Computed values

According to RPBE//rev-vdW-DF2, the reaction Ir(cyclo[C(CHCH3)CHCHCHCH])* → Ir* + cyclo[C(CHCH3)CHCHCHCH]* on Ir(111) precovered with 5.8 O per nm² (1.03 nm² surface supercell) (remark: the path may rise further; only an estimate, as no saddle converged) has an activation barrier from the adsorbed reactant of 2.30 eV and a reverse activation barrier from the separately adsorbed products of 1.88 eV.